monoclinic Hf$_{0.5}$Zr$_{0.5}$O$_{2}$ (P21/c) alloyed with La and W at 12.5% and 6.25% of the metal sites, respectively, stress-free, one quasi-random Hf13Zr13La4W2O64 cell; DFT (LDA) (remark: not checked against measurements; the monoclinic phase is strongly distorted); shortest edge of the pseudocubic cell: 5.121 Å; middle edge of the pseudocubic cell: 5.163 Å; longest edge of the pseudocubic cell: 5.379 Å
adlayer of OH on the Si termination of MnP-type RhSi(011) in the b < a < c setting, 1.58 nm² cell; optB88-vdW//rev-vdW-DF2 (remark: not checked against measurements; the surface itself rearranges; at best metastable in rev-vdW-DF2; lies above a mixture of thinner and denser layers in rev-vdW-DF2); mean formation energy per adsorbate (13.3 per nm², against H2O(g) and H2(g)): -0.72 eV
process CoCl(g) + e⁻ → Co⁺(g) + Cl(g) + 2e⁻; PBE0-D3(BJ)//ωB97X-D3(BJ) (remark: not checked against measurements; the double hybrid and the other functionals disagree); thermochemical threshold energy at 0 K: 11.50 eV
CaF$_{2}$ surface with (111) orientation, reaction Ca* + 2 F* + Hhfac(g) → Ca vacancy + CaF(hfac)(g) + HF(g) at a top Ca atom (originally bonded to 7 F), 1.52 nm² cell; HSE06-D3(BJ)//r2SCAN+rVV10 (remark: r2SCAN+rVV10 missed its lab check on which materials etch); overall reaction energy per atom removed: 5.57 eV
amorphous SiO2 with 4.1 OH per nm², reaction [C2H5O]* + MoF6 → F* + [C2H5O]MoF5 at a full inhibitor layer of ethanol (bound by EtOH + OH* → C2H5O* + H2O; 3.4 per nm²), less one molecule per cell,, 1.45 nm² cell, gas at 10 Pa; transition-state theory on rev-vdW-DF2//r2SCAN+rVV10 (remark: not checked against measurements; one patch of a glass that a learned potential made; the slab has a lower form; with estimated vibrations); log10 of the rate constant of the reaction from the adsorbed state in s⁻¹ (400 °C): 1.6
an O vacancy near the interface of SiO2 on the polar faces of 4H-SiC, 0.9 Å into the amorphous SiO2 from interface 1, the Si face, (0001), of 4H-SiC against SiO2, total charge 0, reaction: Si-Si + H2 → Si-H + H-Si; r2SCAN + transition-state theory with a kT/h prefactor (remark: one path at one site in one model; may include a change elsewhere in the stack; not checked against measurements); log10 of the zero-point-corrected forward rate per second (at 125 °C): -5.2; log10 of the zero-point-corrected forward rate per second (at 400 °C): 2.4; log10 of the zero-point-corrected reverse rate per second (at 125 °C): -15.3; log10 of the zero-point-corrected reverse rate per second (at 400 °C): -3.6
clean cobalt (0001) surface, ordered monolayer of the thiol C11H24S (R-SH → RS* + ½ H2, R = undecyl), 4.76 molecules per nm², 1 per cell; r2SCAN+rVV10 on rev-vdW-DF2 geometries (remark: not checked against measurements); reaction energy per molecule (from the uncoated surface and the gas, negative if favourable): -2.56 eV; work function of the uncoated surface: 5.09 eV
clean TiN(100), reaction C5H7O2* + H2 → Hacac + H* at a full inhibitor layer of acetylacetone (enol) (bound by Hacac → C5H7O2* + ½ H2; 3.4 per nm²), 1.78 nm² cell; RPBE//r2SCAN+rVV10 (remark: r2SCAN+rVV10 missed its lab check on layers' densities and losses); activation barrier (from the adsorbed state): 1.43 eV; transition-state energy (relative to the separated reactants): 1.65 eV; reaction energy (from the separated reactants to the adsorbed products): 1.68 eV; reaction energy (from the separated reactants to the separated products): -0.13 eV; desorption energy of the gaseous product: -1.80 eV
reaction cyclo[CCHCHCHCH]* → cyclo[CCCHCHCH]* + H* on Al/Sc-terminated Al3Sc(111) precovered with 13.8 Al per nm², 1.16 nm² cell; harmonic transition-state theory on optB88-vdW//rev-vdW-DF2 (remark: the same calculation in rev-vdW-DF2 missed its lab check on clean surfaces' barriers; the surface itself rearranges; an adsorbed state may be short-lived); log10 of the backward rate constant in s⁻¹ (300 °C, per site at unit coverages): 6.3
Ti$_{2}$CN in I4$_{1}$/amd, hydrogen interstitial migration, no tunneling, in the fastest direction, along [001]; RPBE + harmonic transition-state theory on rescaled r2SCAN geometries and vibrations (remark: not checked against measurements; most of the impurity would be trapped at vacancies, so a measured diffusivity would be lower); log10 of the diffusivity in m²/s (100 °C): -12.0; log10 of the diffusivity in m²/s (400 °C): -9.5; log10 of the diffusivity in m²/s (800 °C): -8.3; activation energy of diffusion (Arrhenius slope at 400 °C): 0.43 eV; log10 of the diffusion prefactor D0 in m²/s (400 °C): -6.3
diamond cubic Si, carbon–carbon defect pair (C$_{\mathrm{Si}}$–C$_{\mathrm{i}}$), charge -1, spin 1/2, about C2v symmetry, nucleus: Si with 1 C at 1.89 Å and 3 Si at 2.35 to 2.42 Å, 1.89 Å from the atom with the most spin, mean of 2 alike; hybrid DFT (HSE06) (remark: the isotropic part lacks core polarization); isotropic ²⁹Si hyperfine coupling a: 34.7 MHz; axial ²⁹Si hyperfine coupling b (A∥ = a + 2b): -0.79 MHz
C in an interstitial position at the (211) twin GB of C11b WSi$_{2}$, most stable interstitial site, one solute atom per 0.85 nm²; DFT (r2SCAN) (remark: not checked against measurements); segregation energy from an interstitial site in bulk WSi2 (negative if bound): -2.89 eV
a 2-atom Ta cluster on bare wurtzite ZnO(10-10), lowest form found, including any reaction with the surface; r2SCAN+rVV10 (remark: this method missed its lab check; it reacts with the surface, and a lower structure may well be missing); binding energy per atom against isolated adatoms (positive if bound): 0.99 eV; energy per atom relative to the bulk metal: -0.40 eV; binding energy per atom against free atoms (positive if bound): 8.70 eV
tetragonal (P42/nmc) Hf$_{0.5}$Zr$_{0.5}$O$_{2}$:Ba with Ba at a cation-site fraction of 3.12% and compensating V_O at an O-site fraction of 1.56%, clamped to the polar phase's (001) plane at +2% biaxial strain, in its own lowest orientation, one quasi-random Zr16Hf15BaO63 cell; DFT-PBEsol (remark: not checked against measurements; the tetragonal cell is distorted, and is tetragonal only on average); mean optical permittivity: 5.21
amorphous InGaZnO$_{4}$, O atom (bonded to 1 In and 3 Zn; to 1 In and 2 Zn without the defect; 2.60 Å from the defect) at interstitial H (charge -1; as H on metal; nearest metals Zn at 1.8 Å, Ga at 1.8 Å, In at 2.1 Å, In at 2.7 Å and Zn at 3.1 Å); DFT (r2SCAN) (remark: not checked against measurements; a learned potential made the glass; usually not the lowest form at this charge; without the cell's charged background, about 0.2 eV higher per unit of positive charge; with the core hole its sign may differ); initial-state O 1s binding-energy shift (relative to its element's mean in the defect-free film): -0.75 eV; initial-state O 1s binding-energy shift (relative to the same atom without the defect): -0.07 eV
bare Ru(0001) surface, surface Ru atom (bonded to H and 9 Ru; level with the adsorbate-free surface's top heavy atom) beside reacted GaEt3 (split into C2H5Ga (on Ru) and 2 × C2H5 (on Ru)), coverage 0.99 per nm²; r2SCAN ΔSCF on r2SCAN+rVV10 geometries (remark: its lab check passed, but had no case like this; other products may be lower); core-level Ru 3d5/2 binding energy (from the Fermi level, calibrated to one measured line): 279.74 eV; core-level Ru 3d5/2 binding-energy shift (relative to the substrate's own line): -0.26 eV; initial-state part of the Ru 3d5/2 shift (relative to the substrate's own line): -0.22 eV; final-state (screening) part of the Ru 3d5/2 shift (relative to the substrate's own line): -0.04 eV
perovskite BaSnO3, (001) film at +3% biaxial strain, space group Fmmm, pseudocubic axes a ≤ b; DFT (LDA) (remark: the same calculation in r2SCAN+rVV10 missed its lab check; its symmetry isn't settled; r2SCAN+rVV10 missed a lab check of how strain shifts anatase's soft mode); soft-mode frequency along a: 125 cm-1; soft-mode frequency along b: 120 cm-1; soft-mode frequency along c: 119 cm-1
(111) surface of iridium with 25% of its fcc hollows occupied by oxygen in a 2×2 superstructure, Si atom (in HISi; bonded to H and I, and to O and Ir of the surface) of reacted SiH2I2 (split into HISi (on Ir and O), OH (with O from the slab, with no bond to the surface) and I (on Ir)), coverage 0.98 per nm²; PBEsol ΔSCF on r2SCAN+rVV10 geometries (remark: its lab check passed, but had no case like this; other products may be lower); core-level Si 2p3/2 binding energy (from the Fermi level, calibrated to one measured line): 100.39 eV
H-terminated GaN(0001) apart from the reaction site, reaction InCH3(g) + NH2* → NH(InH(CH3))* (insertion in a surface bond) at a surface Ga atom, H on three top atoms in four, a neighbouring Ga bears H, 1.05 nm² cell; ωB97M-V//r2SCAN+rVV10 (remark: not checked against measurements; the surface rearranged as it relaxed); adsorption energy before reaction (negative if bound): -2.66 eV; reaction energy (from the separated reactants to the product): -1.36 eV
gas-phase reaction AlMe2(CH2Ph) → AlMe2 + CH2Ph; r2SCAN-D4//PBE0-D3(BJ) (remark: not checked against measurements); bond dissociation enthalpy at 298 K: 268.9 kJ/mol
asymmetric 27.8° grain boundary (2 -8 7)/(-10 4 1) (Σ13) in fluorite AuAl2; PBEsol + spin-orbit coupling + Landauer transport (remark: the same calculation in r2SCAN missed its lab check on pure metals' clean boundaries; may depend on the cell's size; may not be converged); specific resistance: 1.16 fΩ m²; mean electron reflection probability (incident from the (2 -8 7) grain): 44.0 %; mean electron reflection probability (incident from the (-10 4 1) grain): 43.4 %; Landauer conductance per area: 0.3755 ×10¹⁵ S/m²
the gas-phase dissociation PF2Br → PFBr + F; B2GP-PLYP-D3(BJ)//ωB97X-D3(BJ) (remark: not checked against measurements); bond dissociation energy at 0 K: 5.15 eV
the gas-phase dissociative ionization e⁻ + MePO3H2 → CH3P(O)OH + OH⁺ + 2 e⁻, parent molecule: methylphosphonic acid; B2GP-PLYP-D3(BJ)//ωB97X-D3(BJ) (remark: not checked against measurements); thermochemical threshold energy at 0 K: 17.97 eV
the reaction Mo(OH)Cl3* → MoCl3* + OH* on Mo(110); harmonic transition-state theory on RPBE//rev-vdW-DF2 (remark: the path may rise further; only an estimate, as no saddle converged; further bonds break past the saddle); log10 of the forward rate constant in s⁻¹ (200 °C): 10.1; log10 of the forward rate constant in s⁻¹ (300 °C): 10.7; log10 of the forward rate constant in s⁻¹ (400 °C): 11.1; log10 of the backward rate constant in s⁻¹ (300 °C, per site at unit coverages): 13.1
Si segregated at the Σ5 (310)[001] symmetric tilt grain boundary in bcc W, one solute atom per 0.79 nm²; RPBE (remark: the same calculation in r2SCAN missed its lab check); segregation energy from a substitutional site in bulk W (negative if bound) (most stable site): -1.05 eV
amorphous In-Ga-Zn-O (In:Ga:Zn = 2:2:1), metal with a share of the trapped electrons at interstitial H (charge -1; with two electrons trapped on metals); r2SCAN ΔSCF (remark: not checked against measurements; a learned potential made the glass; without the cell's charged background, about 0.2 eV higher per unit of positive charge; some sites may ionize in a larger cell; some sites aren't minima in HSE06; some sites include a lasting rearrangement of the glass; most sites are probably less stable than at charge +1); core-level In 3d binding-energy shift (relative to its element's mean in the defect-free film, mean over the 10 sites where it's bonded to 3 O): -0.27 eV; core-level In 3d binding-energy shift (relative to its element's mean in the defect-free film, mean over the 18 sites where it's bonded to 4 O): -0.40 eV; core-level In 3d binding-energy shift (relative to its element's mean in the defect-free film, mean over the 11 sites where it's bonded to 5 O): -0.47 eV; core-level Zn 2p binding-energy shift (relative to its element's mean in the defect-free film, mean over 6 sites where that is Zn): -0.20 eV; core-level Zn 2p binding-energy shift (relative to its element's mean in the defect-free film, lowest of 6 sites where that is Zn): -0.28 eV; core-level Zn 2p binding-energy shift (relative to its element's mean in the defect-free film, highest of 6 sites where that is Zn): -0.09 eV
β-Si3N4(0001) with 6.0 NH2 and 6.0 NH per nm², etch step (*N)2(*NH)SiH + HCl(g) → (*N)2(*NH)SiCl + H2(g) (HCl replacing H), 1.50 nm² cell; r2SCAN+rVV10 (remark: charges from the smooth valence density); Bader charge of the reacting Si atom at the transition state: 3.02 e; Bader charge of the reacting Cl atom at the transition state: -0.74 e
Hf$_{0.25}$Zr$_{0.75}$O$_{2}$ (polar orthorhombic Pca2₁) doped with Ba on 6.25% of the cation sublattice and charge-balanced by vacancies on 3.12% of O sites, stress-free, one quasi-random Zr23Hf7Ba2O62 cell, single domain, axis 1 the long one and 3 along the polarization as counted from fluorite; hybrid DFT (HSE06) (remark: not checked against measurements); elastic constant C11: 313 GPa; elastic constant C22: 325 GPa; elastic constant C33: 342 GPa; elastic constant C23: 103 GPa; elastic constant C13: 88 GPa; elastic constant C12: 109 GPa
single cobalt atom on the (0001) face of titanium; r2SCAN+rVV10 (remark: this method missed its lab check on barriers; functionals disagree on its spin); hopping diffusion barrier in the easiest direction: 0.126 eV
anion dissociation (SiHBr$_{2}$I⁻ → SiHBr$_{2}$ + I⁻, gas phase); ωB97M-V//ωB97X-D3(BJ) (remark: not checked against measurements); dissociation energy at 0 K: 1.27 eV
solid compound Ga(C$_{4}$H$_{10}$O)Cl$_{3}$ (C$_{4}$H$_{10}$O denotes the species with SMILES CCOCC), molecular crystal, space group P21/c, 4 formula units per primitive cell, hypothetical packing copied from the Al analogue; PBE0-D4//rev-vdW-DF2 (remark: the same calculation in rev-vdW-DF2 missed its lab check on differences between like compounds); static sublimation energy (no vibrations): 89.5 kJ/mol; sublimation enthalpy at 298 K: 85.2 kJ/mol; D4 dispersion part of the static sublimation energy: 74.4 kJ/mol
free-standing θ-Al$_{2}$O$_{3}$(001) slab (C2/m) with 6 cation layers, indexed on a 11.8 × 2.9 × 5.6 Å cell, 2×1 cell, with 2 × (O replaced by 2 F) on each face per 34 Å² cell; PBEsol on r2SCAN+rVV10 geometries (remark: not checked against measurements); surface energy (mean of both faces, relative to the crystal and free HF and H2O at 0 K): -0.64 J/m²; energy relative to the bulk α (corundum, R-3c) phase and free HF and H2O at 0 K: -19.1 meV per cation; energy of the crystal that it was cut from relative to the bulk α (corundum, R-3c) phase: 94.7 meV per cation; energy change from the bare film (per O replaced by 2 F, taking up HF and giving off H2O, negative if favorable): -3.192 eV; magnitude of the difference between its faces' vacuum levels: 0.00 eV